DFT results

| formula | system | theory | highest occupied orbital eigenvalue ε_H at 1 Å [eV] | highest occupied orbital eigenvalue ε_H at 1.1 Å [eV] | highest occupied orbital eigenvalue ε_H at 1.2 Å [eV] | highest occupied orbital eigenvalue ε_H at 1.3 Å [eV] | highest occupied orbital eigenvalue ε_H at 1.4 Å [eV] | highest occupied orbital eigenvalue ε_H at 1.5 Å [eV] |
|---|---|---|---|---|---|---|---|---|
| Os + Tl system (two neutral atoms in free space) | energetically lowest electronic state obtained | scalar-relativistic r2SCAN | -5.83 | -5.46 | -5.50 | -5.06 | -4.95 | -4.73 |
| Hf + Tl system (two neutral atoms in free space) | energetically lowest electronic state obtained | scalar-relativistic r2SCAN | -4.07 | -4.34 | -4.56 | -4.27 | -3.94 | -3.62 |